Within DFT-r2SCAN, ScFe₆Ge₄ in R3̄m, No. 166 is found to have a bulk modulus B_0 of 140 GPa.
Tb₅GeTe₄ in I4/m, No. 87 was studied in r²SCAN+rVV10, where its formation energy from the elements equals -1.55 eV atom⁻¹.
Within DFT-r2SCAN, La₂GeSi₂ in Cmcm, No. 63 (remark: the magnetic order is undecided) is found to have a magnetic moment per atom of 0.08 Bohr magnetons per atom.
Within r²SCAN+rVV10, sphalerite (ZnS) is found to have a modulus of elasticity in shear of 35 GPa and a Young's modulus of 93 GPa. Measurements on ZnS (F-43m) find a shear modulus of 31.2 GPa (β) and a Young's modulus of 74.5 GPa (Cleartran).
Within DFT-r2SCAN, ScHfRh₂(111) surface in Fm3̄m, No. 225 is found to have a γ_surf of 1.80 J m-2.
Within phonons at Γ and the response to a field (r²SCAN+rVV10), stannite Cu₂CdSiTe₄ is found to have a static dielectric constant used in AMSET of 12.5 and an effective PO phonon energy ħω_PO of 19 meV.
Within r²SCAN with the coupling to phonons, Sc₈N₅ in R3̄m, No. 166 is found to have a γ (r2SCAN, with SOC correction if any) of 20.00 mJ/(mol K²).
Sr₃CaIrO₆ in R3̄c, No. 167 was studied in DFT-r2SCAN, where its formation energy from the elements equals -2.59 eV atom⁻¹.
Within Boltzmann equation in r²SCAN+U, FeTi₂O₂(PO₄)₂ in P2₁/c, No. 14 is found to have an off-diagonal share of the phonon thermal conductivity at 300 K in an r2SCAN+U BTE calculation of 17.72 % and a mean relative phonon linewidth at 300 K (BTE, r2SCAN+U) of 2.20 %.
Within r²SCAN, with independent particles, CoNi3Ga in R-3m is found to have an Im(ñ) of the film at 248 nm of 1.74 and a thin-film refractive index (n) at λ = 248 nm of 2.02.
Within DFT-r2SCAN, Th₂Au₃Al₄Si₂(100) surface in Cmmm, No. 65 is found to have a workfunction of 4.17 eV.
Ce₇O₁₂ in R3̄, No. 148 was studied in DFT-r2SCAN, where its absorption length at 30.4 nm (TDDFT) equals 15.4 nm, its absorption length at 58.4 nm (TDDFT) equals 10.2 nm, its reflectance at a wavelength of 30.4 nm from time-dependent density functional theory equals 2.45 %, its reflectance at a wavelength of 58.4 nm from time-dependent density functional theory equals 4.9 % and its 1/e absorption depth at 30.4 nm normalised to that at 58.4 nm equals 1.51.
Within DFT-r2SCAN, VNiAs in Pnma, No. 62 is found to have a calculated density of 7.72 g cm⁻³, an E_hull (compound itself excluded from the hull) of -22 meV atom⁻¹, a cohesive energy of the solid of 4.57 eV atom⁻¹ and a density of states at the Fermi energy of 0.41 per eV per atom.
Mg₈V₅O₁₆ in Cm, No. 8 was studied in r²SCAN+U with independent particles and r²SCAN+U's gap, where its spread in the absorption edge across light polarizations equals 1.26 eV, its ε_∞ (IPA) equals 5.70, its abs. coeff. (589 nm) equals 1.92 per μm and its photovoltaic efficiency limit for an absorber thickness of 30 nm equals 1.1 %.
Sr₃In₂P₄ in Pnnm, No. 58 was studied in DFT-r2SCAN, where its calculated density equals 4.20 g cm⁻³, its E_hull (compound itself excluded from the hull) equals -14 meV atom⁻¹ and its cohesive energy of the solid equals 3.66 eV atom⁻¹. As measured, it has a density of 4.28 g/cm³ (orthorhombic, X-ray density).
Within rev-vdW-DF2, hexagonal antiperovskite Ba₃BiN is found to have a mean atomic volume of 33.4 Å³/atom.